First-principles data

* O-site N dopant in low-density a-InGaZnO4 (5.53 g/cc), at an O site originally bonded to Zn at 1.82 Å, Ga at 1.90 Å, In at 2.21 Å, In at 2.49 Å, Fermi level at the conduction band minimum, against ½N2 and ½O2: r²SCAN (remark: a learned potential made the glass; not checked against measurements, and a related check on crystals missed; a single hole may be bound too weakly; one site in one model) energy of formation for charge state 0 4.61 eV